First-principles data

Q: What does SevenNet-0 (machine-learned potential) give for Cd2MgHg2ZnS6 (Cm, no. 8)?
A: The B0 is 52 GPa.

Q: What does PBEsol give for Mg3NBi (Pm-3m) (at 5 GPa)?
A: The lowest optical phonon frequency at Γ (imaginary shown as negative) is 155.2 cm-1, the directionally averaged lattice thermal conductivity κL at 300 K is 8.472 W/m·K and the average lattice thermal conductivity of the isotopically pure crystal at 300 K is 8.695 W/m·K.